LDA predicts that β-As2Te3 (+1.6% equibiaxial strain in (0001), other strain components zero) has a frequency of the lowest Γ-point optical mode (negative values denote imaginary frequencies) of 31.74 cm-1. r2SCAN gives Mg2Pb3S3Se2 (#166) (+2% equibiaxial strain in (10-10), other strain components zero) a frequency of the lowest Γ-point optical mode (negative values denote imaginary frequencies) of 27.10 cm-1. GFN1-xTB (tight binding) predicts that Ga6NP4As (#156) has a frequency of the lowest Γ-point optical mode (negative values denote imaginary frequencies) of 37.38 cm-1. PBEsol predicts that NbWSi (#69) has a frequency of the lowest Γ-point optical mode (negative values denote imaginary frequencies) of 103.4 cm-1, an electron-phonon coupling constant λ of 0.689 and an electron MFP at 300 K of 2.922 nm.